First-principles data

La3Al4Sn2 (space group C2/m, #12) was studied in r²SCAN, where its enthalpy of formation equals -0.65 eV per atom.
Within r²SCAN, ScCrPt4Ga2 (space group P4/mmm, #123) is found to have an enthalpy of formation of -0.81 eV per atom.